Calculations on Ti3Ni on amorphous SiO2 with r²SCAN with HSE06 band edges (remark: a learned potential made the glass; doubtful) yield a p-type barrier height of 5.502 eV.
Calculations on HfO₂ with a Cr metal gate with r²SCAN with HSE06 band edges (remark: a learned potential made the glass; doubtful) yield a p-type barrier height of 3.992 eV.